DFT results

Compound & Symmetry & Method & Remark & Result \\
\hline
CrF2O4V4 & P2/m & r2SCAN+U & - & site magnetic moment (max.) 3.04 Bohr magnetons; saturation magnetisation μ_0M_s 0.00 T; energy change from FM to the most stable non-FM ordering -230 meV per magnetic atom \\
calcium cobalt iron oxide (Ca2CoFeO5) & Pmc21 & r2SCAN & - & site magnetic moment (max.) 3.52 Bohr magnetons; saturation magnetisation μ_0M_s 0.00 T; energy change from FM to the most stable non-FM ordering -175 meV per magnetic atom \\
K2AgF6 & I4/mmm & r2SCAN & - & site magnetic moment (max.) 0.37 Bohr magnetons; saturation magnetisation μ_0M_s 0.00 T; energy change from FM to the most stable non-FM ordering -3 meV per magnetic atom \\
cobalt germanide (Co2Ge) & Pnma & PBE & - & site magnetic moment (max.) 0.81 Bohr magnetons; saturation magnetisation μ_0M_s 0.42 T; absolute value of the spin polarization at EF 22 %; energy change from FM to the most stable non-FM ordering 16 meV per magnetic atom \\
sodium chromium rhenium oxide (Na2CrReO6) & C2/m & r2SCAN+U & - & site magnetic moment (max.) 2.25 Bohr magnetons; saturation magnetisation μ_0M_s 0.00 T; energy change from FM to the most stable non-FM ordering -75.7 meV per magnetic atom \\
rubidium chromium vanadium fluoride (Rb2CrVF6) & I4/mmm & r2SCAN+U & - & site magnetic moment (max.) 3.13 Bohr magnetons; saturation magnetisation μ_0M_s 0.00 T; energy change from FM to the most stable non-FM ordering -21.6 meV per magnetic atom \\
potassium manganese fluoride (K4Mn3F12) & I4/mmm & r2SCAN+U & - & site magnetic moment (max.) 3.88 Bohr magnetons; saturation magnetisation μ_0M_s 0.00 T; energy change from FM to the most stable non-FM ordering -14 meV per magnetic atom \\
Li2OsF6 & P42/mnm & r2SCAN & - & site magnetic moment (max.) 1.00 Bohr magnetons; saturation magnetisation μ_0M_s 0.00 T; energy change from FM to the most stable non-FM ordering -1 meV per magnetic atom \\
YNi2 intermetallic & P6/mmm & r2SCAN & - & site magnetic moment (max.) 0.40 Bohr magnetons; saturation magnetisation μ_0M_s 0.00 T; absolute value of the spin polarization at EF 0.0 %; energy change from FM to the most stable non-FM ordering -4 meV per magnetic atom \\
lanthanum cobalt carbide (La2Co5C3) & P4/mbm & r2SCAN & - & site magnetic moment (max.) 1.48 Bohr magnetons; saturation magnetisation μ_0M_s 0.40 T; absolute value of the spin polarization at EF 39 %; energy change from FM to the most stable non-FM ordering 27 meV per magnetic atom \\
ClISc & C2/m & r2SCAN+rVV10 & - & site magnetic moment (max.) 0.54 Bohr magnetons; saturation magnetisation μ_0M_s 0.00 T; energy change from FM to the most stable non-FM ordering -2 meV per magnetic atom \\
Cs4Co3O8 & P-4 & r2SCAN+U & the magnetic order is undecided & site magnetic moment (max.) 2.86 Bohr magnetons; saturation magnetisation μ_0M_s 0.00 T \\
Sr2MnAlO5 & Pnma & r2SCAN+U & - & site magnetic moment (max.) 3.28 Bohr magnetons; saturation magnetisation μ_0M_s 0.00 T; energy change from FM to the most stable non-FM ordering -10 meV per magnetic atom \\
ZrFe4Ru & F-43m & r2SCAN & - & site magnetic moment (max.) 2.77 Bohr magnetons; saturation magnetisation μ_0M_s 1.59 T; absolute value of the spin polarization at EF 30 %; energy change from FM to the most stable non-FM ordering 158 meV per magnetic atom \\
strontium manganese oxide (SrMn3O6) & P-31m & r2SCAN & the magnetic order is undecided & site magnetic moment (max.) 3.81 Bohr magnetons; saturation magnetisation μ_0M_s 0.00 T; energy change from FM to the most stable non-FM ordering -110.1 meV per magnetic atom \\
Pt2FeGa & I4/mmm & r2SCAN & - & site magnetic moment (max.) 3.23 Bohr magnetons; saturation magnetisation μ_0M_s 0.71 T; absolute value of the spin polarization at EF 35 %; energy change from FM to the most stable non-FM ordering 33 meV per magnetic atom \\